Calculated properties

compound  space group  system  functional  remark  density of states within about 0.4 eV of the Fermi energy [states/eV per atom]
ordered SnSSe0.5Te0.5  P1  Se_Sn× defect (site 3 of 4), 24-site supercell  vdW-DF2  -  0.254
HfSeTe  -  As substituting for Te in a sheet, 14.3% As  WC  -  0.185
TiTaNbC3  Imm2  V_C× defect (site 2 of 3), 30-site supercell  DFT (PBE)  -  0.307
MgHfB4  Pmmm  V_B× defect (site 1 of 2), 24-site supercell  r2SCAN meta-GGA  -  0.217
Cu2HfP2  P-3m1  O_P defect, 1 out of 12  DFT (PBEsol)  -  0.187
MoSi7C8  R3m  Ga substituting for Si (site 5 of 7), 14.3% Ga  DFT (PBEsol)  doubtful: the average over energy may be far from the value at the Fermi level itself, and can even change the other way  0.112
NbWSe4  P-6m2  W_Nb× defect, 24-site supercell  GFN1-xTB (tight binding)  -  0.403
Ta6C2N  P312  -  optB88-vdW  -  0.346